Calculated properties

1. β-trisilicon tetranitride, point defect Sb_N, charge -1, spin 1/2, on the N site with 3 Si at a mean 1.74 Å, about Cs symmetry, nucleus: Si with 4 N at 1.68 to 1.75 Å, 3.1 Å from the atom with the most spin, mean of 2 alike: DD-PBE0 on HSE06 geometries (remark: this charge is never the stable one) net unpaired spin inside the atomic Voronoi polyhedron 0.030 electrons
2. elemental silicon, point defect Tc_i, charge 0, spin 1/2, about D2d symmetry, nucleus: Tc with 10 Si at 2.43 to 2.74 Å, part of the defect and with the most spin: hybrid DFT (HSE06) (remark: sensitive to the k-mesh) net unpaired spin inside the atomic Voronoi polyhedron 0.520 electrons, N_s↑ − N_s↓ in the atom's PAW sphere 0.002 electrons, atomic p spin population ρ_p (PAW sphere) 0.001 electrons, d contribution to the site's PAW-sphere spin magnetisation 0.464 electrons
3. m-zirconium oxide, F_O-H_i associate, charge +1, spin 1/2, on the O site with 3 Zr at a mean 2.09 Å, about C1 symmetry, nucleus: Zr with 7 O at 2.07 to 2.31 Å, 3.31 Å from the atom with the most spin: DD-PBE0 on HSE06 geometries (remark: this charge is never the stable one) net unpaired spin inside the atomic Voronoi polyhedron 0.056 electrons
4. baddeleyite-type hafnium dioxide, Al_Hf-F_O associate, charge +1, spin 1/2, on the O site with 3 Hf at a mean 2.08 Å, about C1 symmetry, nucleus: Hf with 7 O at 2.02 to 2.28 Å, 2.12 Å from the atom with the most spin: hybrid DFT (HSE06) (remark: a lower, rearranged state exists) net unpaired spin inside the atomic Voronoi polyhedron -0.015 electrons, N_s↑ − N_s↓ in the atom's PAW sphere -0.001 electrons, atomic p spin population ρ_p (PAW sphere) -0.001 electrons, d contribution to the site's PAW-sphere spin magnetisation -0.014 electrons